Computed values

Within PET-MAD, on structures that it relaxed and DFT didn't, the orthorhombic CsO₅Sc₃ (010) surface (Cmcm) (remark: on (010), O next to Cs and Sc, H to Cs, O and Sc) is found to have a barrier to splitting adsorbed H2O by a learned potential, which relaxed the structures of 0.86 eV and a transition-state energy for splitting H2O by a learned potential, which relaxed the structures of -0.16 eV.
Within G0W0 with the Bethe-Salpeter equation (from r²SCAN), rhombohedral RhS₆Sc₃ (R3) is found to have an energy of the lowest direct exciton by G0W0 and the Bethe-Salpeter equation of 1.79 eV and a calculated binding energy of the exciton that the optical gap counts of 0.13 eV.
beta1-NiZn (P4/mmm) was studied in r²SCAN, where its density equals 8.91 g/cm³, its energy above competing phases equals -51 meV/atom, its cohesive energy equals 3.32 eV/atom and its states at Fermi level equals 0.27 per eV per atom.
Ag32O16N15S8Cl (P1) was studied in r²SCANh, where its calculated least direct gap equals 1.76 eV and its density equals 6.31 g/cm³.
Within r²SCAN, the (01-12) surface of PdAlO2 (R-3m) is found to have a work function of 5.0 eV.
Within r²SCAN, the (116) surface of BaMg2Si2 (I4/mmm) is found to have a work function of 3.4 eV.
Within r²SCAN+rVV10, the rhombohedral C₅Hf₆Sb₂ (0001) surface (R3̄m) is found to have a work function of 4.8 eV.
Within HSE, monoclinic As₂InO₆ (P2₁/c) is found to have a calculated band gap of 4.0 eV.
cubic HgPb₂₆Se₂₇ (Fm3̄m) (ISPIN = 1) was studied in HSEsol, where its density equals 8.48 g/cm³.
trigonal F₃₀In₄Li₂NaRh₅ (P3̄) was studied in r²SCAN, where its shear modulus equals 28 GPa and its Young's modulus equals 69 GPa.
Within GGA-PBEsol, the neutral point defect V_N in rhombohedral LaMoN₃ (R3c) (in the nitrogen-rich limit) is found to have a formation energy of 0.5 eV.
triclinic Co₄(HPO₂Cl)(H₂PO₂)₃Cl₄·4H₂O (P1) was studied in r²SCAN+U+rVV10, where its largest atomic moment equals 2.61 μB, its magnetisation equals 0.00 T and its lead of parallel spins over the best other order equals -4 meV per magnetic atom.
Within r²SCAN, the neutral point defect V_Hf in orthorhombic Ge₇Hf₆Pt₇Sc (Imm2) (in the hafnium-rich limit) is found to have a formation energy of 4.5 eV.
MoPd (P4/nmm) was studied in GGA-PBEsol, where its density equals 11.33 g/cm³, its energy above competing phases equals 43 meV/atom and its states at Fermi level equals 0.65 per eV per atom.
Within r²SCAN+rVV10, orthorhombic Mn₃Pd₂ (Pmmm) is found to have a volume of 15 Å³ per atom.
Within r²SCAN, tetragonal Ba₄SiTe₂ (I4̄2d) is found to have a shear modulus of 16 GPa and a Young's modulus of 41 GPa.
Within r²SCAN, tetragonal BLaLiPd₆ (P4/nmm) is found to have a volume of 16 Å³ per atom.
Within r²SCAN, ZrCoNi4 (F-43m) is found to have a shear modulus of 97 GPa and a Young's modulus of 250 GPa.
Within r²SCAN, orthorhombic HgS₄Zn₃ (Pmn2₁) (remark: no self-trapped carrier was found) is found to have a hole self-trapping energy of 0.00 eV.
Within r²SCAN+rVV10, averaged at 300 K, trigonal As₆Ge₅O₂₅ (P3̄1c) is found to have a mean hole mass of 7.68 mₑ.
Experiment gives As2Te3 (C2/m) a formation enthalpy of -9 kcal/mol, or -0.0781 eV/atom (298 K). β′-As₂Te₃ was studied in r²SCAN+rVV10, where its formation energy equals 0.0 eV per atom.
monoclinic O₅PSb (C2/c) was studied in HSE, where its calculated band gap equals 4.8 eV.
Within r²SCAN, hexagonal CaNi₃Rh₂ (P6/mmm) is found to have a formation energy of -0.1 eV per atom.
Within r²SCAN, hexagonal La₁₆ScSi₁₈ThZn₁₈ (P6̄) is found to have a bulk modulus of 81 GPa.
Within r²SCAN+U+rVV10, monoclinic Al₁₁Cu₁₀HO₂₄Si (Pm) is found to have a volume of 10 Å³ per atom.
NaBiNiTeO6 (Pc) was studied in HSE, where its largest atomic moment equals 1.72 μB, its magnetisation equals 0.00 T and its lead of parallel spins over the best other order equals -6 meV per magnetic atom.
Within r²SCAN, trigonal CHf₂S₂ (P3̄m1) is found to have a volume of 19 Å³ per atom.
Within r²SCAN, monoclinic CeCoSn₂ (P2₁/m) is found to have a volume of 23 Å³ per atom.
rhombohedral InLiO₂ (R3̄m) was studied in r²SCAN, where its formation energy equals -1.9 eV per atom.
tetragonal SiWZr (P4/nmm) was studied in r²SCAN, where its density equals 9.76 g/cm³, its energy above competing phases equals 95 meV/atom, its cohesive energy equals 6.69 eV/atom and its states at Fermi level equals 0.59 per eV per atom.
Within the study of a defect (r²SCAN, along one configuration coordinate), P on S's site in K2PdSi5S12 (P4/nbm) is found to have a defect's Huang-Rhys factor of 6.1.
the NaCl-type BaO (100) surface (sites: 1) was studied in RPA, on RPBE's structures, where its adsorption energy of CO in the RPA equals -0.38 eV.